Simulation summary

According to harmonic transition-state theory on RPBE//rev-vdW-DF2, the reaction CH3OH* → CH3O* + H* on Mo(110) precovered with 1.1 PhMe per nm² (1.75 nm² cell) (remark: any barrier to entering the layer is left out) has a base-10 logarithm of the reaction probability per incident gas molecule at 300 °C, if not blocked by the layer of -4.6. According to harmonic transition-state theory on rev-vdW-DF2, the reaction Ru(CH3)Cp(CO)2* → RuCp(CO)2* + CH3* on Ru(0001) precovered with 10.1 O per nm² (1.59 nm² cell) (remark: this method missed its lab check on clean surfaces' barriers; any barrier to entering the layer is left out; may be too fast, as any rise to the separated fragments isn't counted) has a base-10 logarithm of the reaction probability per incident gas molecule at 300 °C, if not blocked by the layer of -5.6.